DFT results

According to HSE06 with spin–orbit coupling, holes in CaNbO2N (Pmc21) has a Seebeck coefficient at 300 K (doping 1e+18 per cm³) of 605 μV/K, a Seebeck coefficient at 300 K (doping 1e+19 per cm³) of 407 μV/K, a Seebeck coefficient at 300 K (doping 1e+20 per cm³) of 218 μV/K and a Seebeck coefficient at 300 K (doping 1e+21 per cm³) of 70 μV/K. According to r²SCAN+rVV10, HgIn4P4S (R3m) (remark: without LO-TO splitting) has a highest zone-center phonon frequency of 341 cm-1.